* SnInAgTi (Pmmm), in the unit cell of ZrAgInSn: PBEsol+DMFT largest lasting moment of a d shell in the paramagnet 0.318 μB, largest instantaneous moment of a d shell 1.739 μB, mass enhancement of the quasiparticles 1.255